First-principles data

When ScMgHf14C8N8 (Pm) is calculated with r2SCAN, the shear elastic modulus is 196 GPa and the Young's modulus is 467 GPa. We ran r2SCAN+rVV10 on K2Zn13Te14 (P-4m2) and found that its average surface energy γ_avg of the Wulff particle is 0.34 J/m², its fractional area of the dominant set of symmetry-equivalent faces on the Wulff polyhedron is 37 %, its flatness of the Wulff construction is 1.95, its crystal elongation from the Wulff construction is 1, its equilibrium crystal shape (ECS) sphericity Ψ is 0.85 and its formation energy of a 5 nm nanoparticle is -0.506 eV/atom. When Zr2N2Se (P63/mmc) is calculated with HSE06, the V/N is 15 A^3/atom. We ran PBEsol on a (10-11)-oriented LaPdPt2 surface (R-3m) and found that its surface formation energy is 1.6 J/m².